Simulation summary

| compound | space group | theory | energy of formation [eV per atom] |
|---|---|---|---|
| ZrCoSi2 | Pmn21, #31 | PET-OMat-S (machine-learned potential) | -0.64 |